Calculated properties

HSE06+rVV10 on r2SCAN+rVV10 geometries run on single Sr atom on a suspended 1T-PtSe2 monolayer containing a single Pt vacancy (remark: not checked against measurements; the atom pulls one of the sheet's from its place; a trap on the path costs more to leave; from below, a trap on the path costs more to leave; leaving the opening costs more) finished: barrier to pass through the sheet from where it lands (from above) = 1.33 eV, barrier to pass through the sheet from where it lands (from below) = 0.98 eV
HSE06+rVV10 on r2SCAN+rVV10 geometries run on one Sr atom on free-standing monolayer 1T-PtS2 with two S vacancies, one in each face and as close as they can be (remark: not checked against measurements; the empty opening is metastable) finished: barrier to pass through the sheet from where it lands = 2.42 eV
RPBE on r2SCAN+rVV10 geometries run on one Sc atom on a substrate-free 1T-TiS2 single layer with an isolated S vacancy in the upper atomic plane of S (remark: not checked against measurements; a trap on the path costs more to leave) finished: barrier to pass through the sheet from where it lands (from above) = 1.17 eV, barrier to pass through the sheet from where it lands (from below) = 1.44 eV
RPBE on r2SCAN+rVV10 geometries run on single Pb atom on free-standing monolayer 1H-MoSe2 with a single Mo vacancy (remark: not checked against measurements; a trap on the path costs more to leave; leaving the opening costs more) finished: barrier to pass through the sheet from where it lands = 1.13 eV
HSE06+rVV10 on r2SCAN+rVV10 geometries run on single V atom on unsupported 1H-phase WS2 monolayer with one substitutional O at an upper-face S site (remark: not checked against measurements; assumes that the spin changes freely) finished: barrier to pass through the sheet from where it lands (from above) = 3.96 eV, barrier to pass through the sheet from where it lands (from below) = 3.43 eV
rev-vdW-DF2 on r2SCAN+rVV10 geometries run on one Pb atom on a free-standing 1H-MoS2 sheet with an O impurity on one S site of the upper surface (remark: not checked against measurements; assumes that the spin changes freely) finished: barrier to pass through the sheet from where it lands (from above) = 7.01 eV, barrier to pass through the sheet from where it lands (from below) = 6.78 eV
RPBE on r2SCAN+rVV10 geometries run on one Ga atom on a free-standing 1H-MoSe2 sheet with an O impurity on one Se site of the upper surface (remark: not checked against measurements) finished: barrier to pass through the sheet from where it lands (from above) = 3.81 eV, barrier to pass through the sheet from where it lands (from below) = 3.49 eV